First-principles data

A surface O atom (bonded to Zn and Ga, and to Ga of the adsorbate; 0.5 Å below the adsorbate-free surface's top heavy atom) beside intact adsorbed Ga(NMe2)3 on amorphous InGaZnO4 with 6.9 OH groups/nm² (surface concentration Γ = 0.86 nm⁻²) was studied in r²SCAN+rVV10 (remark: one small patch, and a learned potential made the glass; the surface is metastable, as it has a lower form; a bond of the surface opens), where its bonded O–Zn distance equals 1.89 Å, its bonded O–Ga distance equals 1.94 Å and its bond length between surface O and adsorbate Ga equals 1.85 Å.